DFT results

PW6B95-D3(BJ)//ωB97X-D3(BJ) gives the gas-phase ligand exchange AlH(CH3)2 + CH3C(O)OH → AlH(CH3C(O)O)(CH3) + CH4 (remark: the same calculation in ωB97M-V missed its lab check on activation energies) an activation enthalpy ΔH‡ at 298 K for the singlet pathway from isolated reactants of -82.4 kJ mol⁻¹. r²SCAN on HSE06 geometries predicts that the vanadium interstitial paired with a substitutional gold atom in diamond cubic Si (charge 0, spin 1, about C3v symmetry, nucleus: Si with 4 Si at 2.35 to 2.36 Å, 8.22 Å from the atom with the most spin, mean of 3 alike) has an integrated spin magnetization in the atom's Voronoi volume of -0.017 electrons. r²SCAN ΔSCF gives a Ti atom (bonded to 3 O at 1.85 to 2.17 Å, 3 N at 2.05 to 2.63 Å and 1 F at 2.47 Å; bonded to the added F; 0.9 Å outside the electrode's outer plane) at interstitial F (0.6 Å outside the electrode's outer plane) in a stack of metal-insulator-metal stack of monoclinic (010) HfO2 with (001) TiN electrodes and an additional oxygen dose of 7.5 × 10¹⁴ atoms/cm² (remark: atoms' shifts narrowly missed their lab check; one small model of the interface; includes a wider rearrangement of the stack; atoms move off their sites) a Ti 2p binding energy shift with respect to the same atom without the defect of -0.17 eV. r²SCAN molecular dynamics gives a recoil event initiated on the magnesium sublattice of MgO [Fm-3m, no. 225] (T = 0 K, N = 184 atoms, CN = 6 (O), PKA direction [-1 0.09 0.76], 37° off the PKA→O bond vector, impact parameter b = 0.5 Å to Mg 2.9 Å ahead) (remark: this method missed its lab check in oxides; the damage is inferred, as a replacement chain ran right across the periodic cell) a displacement threshold T_d for residual damage of any type of 70.8 eV and a minimum recoil energy to create a vacancy–interstitial pair of either the recoiling atom or another atom of 70.8 eV.